We ran PBE on AlNb<sub>5</sub>Ru<sub>7</sub>Ti (Amm2) (+3% uniaxial strain parallel to [010]) and found that its E(ε) − E(0) is 9.446 meV atom⁻¹ and its tension-positive uniaxial stress is 6.089 GPa.

We ran EAM (force field) on CoAgCu2 (Pmm2) (+1.6% uniaxial strain along [001], other dimensions held) and found that its E(ε) − E(0) is 1.659 meV atom⁻¹ and its tension-positive uniaxial stress is 2.457 GPa.